Simulation summary

r2SCAN+rVV10 gives Rb2Se3 (Cmc21) a bulk modulus B0 of 18 GPa. r2SCAN meta-GGA gives Be7C2Ni (I4/mmm) a bulk modulus B0 of 186 GPa. r2SCAN+rVV10 gives dolomite-type B2BaO6Sn a bulk modulus B0 of 111 GPa. r2SCAN+rVV10 predicts that poly(dicarbon monofluoride) (P-3m1) has a bulk modulus B0 of 130 GPa. DFT (PBE) gives palladium (spin-restricted) a bulk modulus B0 of 169 GPa. As measured, Pd (fcc, Fm-3m) has a bulk modulus of 180 GPa. r2SCAN meta-GGA gives CrInO6Te (P42nm) a bulk modulus B0 of 202 GPa. r2SCAN+rVV10 predicts that Pd4Pt2Sr3Zn6 (I4/mmm) has a bulk modulus B0 of 92 GPa. r2SCAN meta-GGA predicts that Al5CeSc4 (R-3m) has a bulk modulus B0 of 74 GPa.